{"compound": "a-HfO2 with a surface OH coverage of 6.7 per nm²", "system": "trimethylindium adsorbed on a full inhibitor layer of (dimethylamino)trimethylsilane (bound by SiMe3(NMe2) + H* → SiC3H9* + C2H7N; 2.5 per nm²), less one molecule per cell,, 1.19 nm² supercell", "method": "r2SCAN+rVV10", "remark": "not checked against measurements; one patch of a glass that a learned potential made", "molecular adsorption energy (negative if bound) [eV]": -1.25}
{"compound": "W (110), bare", "system": "triisobutylaluminium adsorbed on a full inhibitor layer of (dimethylamino)trimethylsilane (bound by SiMe3(NMe2) → SiC5H14N* + ½ H2; 2.0 per nm²), 1.48 nm² supercell", "method": "rev-vdW-DF2//r2SCAN+rVV10", "remark": "not checked against measurements", "molecular adsorption energy (negative if bound) [eV]": -0.73}